Computed values

1. molybdenum nickel boride MoNiB [No. 11]: r²SCAN 4d-projected electron count per Mo site in the occupied bands 5.2, mean energy of the filled molybdenum 4d states measured from the Fermi level -3.43 eV, 3d-projected electron count per Ni site in the occupied bands 8.7, mean energy of the filled nickel 3d states measured from the Fermi level -2.91 eV, 2p-projected electron count per B site in the occupied bands 2.7, mean energy of the filled boron 2p states measured from the Fermi level -4.38 eV
2. Y-Sc-Pd compound YScPd₆ [No. 123]: r²SCAN 4d-projected electron count per Y site in the occupied bands 2.0, mean energy of the filled yttrium 4d states measured from the Fermi level -2.77 eV, 3d-projected electron count per Sc site in the occupied bands 1.7, mean energy of the filled scandium 3d states measured from the Fermi level -2.58 eV, 4d-projected electron count per Pd site in the occupied bands 9.4, mean energy of the filled palladium 4d states measured from the Fermi level -2.62 eV
3. thallium nickel plutonium sulfide TlNiPuS₃ [No. 63]: r²SCAN 5f-projected electron count per Pu site in the occupied bands 5.2, mean energy of the filled plutonium 5f states measured from the Fermi level -1.46 eV, 3p-projected electron count per S site in the occupied bands 4.5, mean energy of the filled sulfur 3p states measured from the Fermi level -3.35 eV
4. TiGeSe [No. 129]: r²SCAN 3d-projected electron count per Ti site in the occupied bands 2.9, mean energy of the filled titanium 3d states measured from the Fermi level -2.58 eV, 4s-projected electron count per Ge site in the occupied bands 1.3, mean energy of the filled germanium 4s states measured from the Fermi level -9.22 eV, 4p-projected electron count per Ge site in the occupied bands 2.8, 4p-projected electron count per Se site in the occupied bands 4.5